4H-SiC(0001), with one H on each top Si atom, reaction Si-H* + AlMe3 → Si-AlMe2* + CH4 (ligand exchange on a hydrogen-ended surface), 0.98 nm² supercell; r2SCAN+rVV10 (remark: on the hexagonally stacked one of this polytype's two terraces); highest occupied level of the slab relative to the vacuum level before the reaction: -6.13 eV; E<sub>LUMO</sub> − E<sub>vac</sub> of the slab before reaction: -3.29 eV; Δμ<sub>⊥</sub> per cell (TS minus unreacted surface, positive toward vacuum): 0.15 e Å
(2×1) Ge(100) with one hydrogen atom chemisorbed on each atom of the surface dimers, etch step (*Ge)GeCl3 → *GeCl + GeCl2(g) (GeCl2 leaving; once the site has reacted with 2 HCl), 1.28 nm² surface cell; r2SCAN+rVV10 (remark: its k-points omit Γ, so the gap may be too wide); highest occupied level of the slab relative to the vacuum level before reaction: -5.47 eV; vacuum-aligned LUMO level of the starting slab: -4.01 eV
α-cristobalite SiO2(101) with 4.9 single silanols per nm², reaction Ta-O-H* + TiCl4 → Ta-O-TiCl3* + HCl (next cycle's ligand exchange; following O-H* + TaCl5 → O-TaCl4* + HCl and then O-TaCl4* + H2O → O-TaCl3(OH)* + HCl and then O-TaCl3(OH)* + H2O → O-TaCl2(OH)2* + HCl and then O-TaCl2(OH)2* + H2O → O-TaCl(OH)3* + HCl and then O-TaCl(OH)3* + H2O → O-Ta(OH)4* + HCl; the grafted Ta is bonded to one O and one OH of the surface), 1.63 nm² cell; r2SCAN+rVV10; highest occupied level of the slab relative to the vacuum level after the reaction and removal of any gaseous product: -7.70 eV; energy of the slab's lowest unoccupied state relative to the vacuum level after reaction and removal of any gas-phase product: -4.11 eV; net change over the step in the simulation cell's out-of-plane dipole (positive outwards, initial surface to final surface, any gas-phase product removed): -0.25 e Å
diamond(111) surface with a full monolayer of H, one per top C atom, etch step (*C)3CH + CF3(g) → (*C)3C• + CHF3(g) (CF3• taking H), 0.88 nm² surface cell; r2SCAN+rVV10 (remark: its k-points omit Γ, so the gap may be too wide); highest occupied level of the slab relative to the vacuum level before reaction: -3.98 eV; vacuum-aligned LUMO level of the starting slab: -0.59 eV; highest occupied energy level of the slab relative to vacuum after the reaction step and removal of any gaseous product: -4.11 eV